crystal	space group	functional	result
FeV4O12	P1	r²SCAN+U	shear elastic modulus 26.6 GPa; E-modulus 67.0 GPa; lateral contraction ratio ν 0.26; density ρ 3.17 g/cm³; K 45.1 GPa; AU 0.50
Ti2NiZn	P4/mmm	r²SCAN	Ti 3d PDOS at EF (states/eV/Ti atom) 0.54; Ni 3d PDOS at EF (states/eV/Ni atom) 0.53; Zn 3d PDOS at EF (states/eV/Zn atom) 0.005
MoRhPdPt	P4mm	r²SCAN	single-crystal elastic constant C11 449 GPa; single-crystal elastic constant C12 118 GPa; single-crystal elastic constant C13 171 GPa; single-crystal elastic constant C33 364 GPa; single-crystal elastic constant C44 115 GPa; single-crystal elastic constant C66 65.8 GPa
Mn2Pt3Cu	Pmmm	r²SCAN	average Bader charge of Mn 0.99 e; average Bader charge of Pt -0.77 e; average Bader charge of Cu 0.32 e